bare Ru(0001), H2O adsorbed on a full inhibitor layer of chlorotrimethylsilane (bound by SiMe3Cl → SiC3H8Cl* + ½ H2; 2.5 per nm²), 1.57 nm² cell by rev-vdW-DF2//r2SCAN+rVV10 (remark: r2SCAN+rVV10 missed its lab check on layers' densities and losses; includes a rearrangement of the surface; some of the layer's molecules broke further as it was packed) => adsorption energy for molecular (undissociated) adsorption, negative if favorable -0.44 eV